Simulation summary

Calculations on HfPtGe (Pnma) with vdW-DF-cx yield a net spin moment of 0.0 μB/atom.

Calculations on K4Mg2OsTaO6F6 (P3m1) with r2SCAN+rVV10 yield a net spin moment of 0.0 μB/atom.

Calculations on RuSnSi2As5 (Pca21) with r2SCAN+rVV10 yield a net spin moment of 0.0 μB/atom.

With DFT-r2SCAN, we obtain for LiV4O6 (Ia-3) (remark: the magnetic order is undecided) a net spin moment of 0.0 μB/atom.

With DFT-r2SCAN, we obtain for Ga6Bi (R-3m) a net spin moment of 0.0 μB/atom.

With DFT-r2SCAN, we obtain for BaAg4O3 (P-1) a net spin moment of 0.0 μB/atom.

With DFT-r2SCAN, we obtain for CaNb6Ga (Cmcm) (remark: the magnetic order is undecided) a net spin moment of 0.0 μB/atom.

With r2SCAN+U, we obtain for CrRuTcO3F6 (P3c1) a net spin moment of 0.0 μB/atom.

With DFT-r2SCAN, we obtain for Ti3Sn8 (Pmmm) a net spin moment of 0.0 μB/atom.

With r2SCAN+U, we obtain for Y2Cu9O12 (P42/mmc) a net spin moment of 0.0 μB/atom.

Calculations on BaVSe4 (P4/nbm) with DFT-r2SCAN (remark: the magnetic order is undecided) yield a net spin moment of 0.1 μB/atom.

Calculations on Fe2Pd3Al6 (P-3m1) with DFT-r2SCAN yield a net spin moment of 0.0 μB/atom.

Calculations on VCu2Zn (P4/mmm) with DFT-r2SCAN yield a net spin moment of 0.0 μB/atom.

With r2SCAN+rVV10, we obtain for Ge3Se7 (C2221) a net spin moment of 0.0 μB/atom.

With r2SCAN+U, we obtain for Cu6B12O25 (P1) (remark: the magnetic order is undecided) a net spin moment of 0.1 μB/atom.

Calculations on CsMn2SbBr2 (Pnma) with DFT-r2SCAN yield a net spin moment of 0.0 μB/atom.

Calculations on PrZn3WN5 (P1) with DFT-r2SCAN (remark: 4f moments left out) yield a net spin moment of 0.0 μB/atom.

Calculations on Ag3InGeO5 (Cm) with DFT-r2SCAN yield a net spin moment of 0.0 μB/atom.

With DFT-r2SCAN, we obtain for Ta5N3 (P-3c1) a net spin moment of 0.0 μB/atom.

With DFT-r2SCAN, we obtain for MnFe3PtB4 (P42mc) a net spin moment of 0.0 μB/atom.

With DFT-r2SCAN, we obtain for rock-salt silver iodide a net spin moment of 0.0 μB/atom.

With DFT-r2SCAN, we obtain for ZrRu2O5 (Pmn21) (remark: the magnetic order is undecided) a net spin moment of 0.1 μB/atom.

Calculations on SiCO4 (Pmn21) with r2SCAN+rVV10 yield a net spin moment of 0.0 μB/atom.

Calculations on 2H-YCuO2 with DFT-r2SCAN yield a net spin moment of 0.0 μB/atom.

With DFT-r2SCAN, we obtain for Sn2GeSi (I-42d) a net spin moment of 0.0 μB/atom.

With r2SCAN+U, we obtain for CrNbVO6 (P-421m) a net spin moment of 0.4 μB/atom.

With DFT-r2SCAN, we obtain for InW4O4 (R-3m) a net spin moment of 0.0 μB/atom.

With r2SCAN+rVV10, we obtain for NiSe4 (P1) (remark: the magnetic order is undecided) a net spin moment of 0.0 μB/atom.

With DFT-r2SCAN, we obtain for LaSc2N3 (P3) a net spin moment of 0.0 μB/atom.

With r2SCAN+U, we obtain for Fe2F5 (P-1) a net spin moment of 0.0 μB/atom.

With DFT-PBEsol, we obtain for tungsten diboride (Cmcm) a net spin moment of 0.0 μB/atom.

With DFT-r2SCAN, we obtain for NaRuO3 (R-3) a net spin moment of 0.0 μB/atom.